Computed values

With PBEsol ΔSCF on r2SCAN+rVV10 geometries, we obtain for a surface Co atom (bonded to 9 Co, and to O of the adsorbate; 0.1 Å above the adsorbate-free surface's top heavy atom; one of 2 alike) beside the adsorbed product of the step H2O → OH* + H* (H2O dissociates at a bond to H) on bare Co(0001) (coverage 1.19 per nm²) (remark: the product may have lower forms; about the mean of a spin-split line) a cobalt 2p3/2 core-electron binding energy shift (ΔCEBE) from the same level in the substrate of -0.15 eV.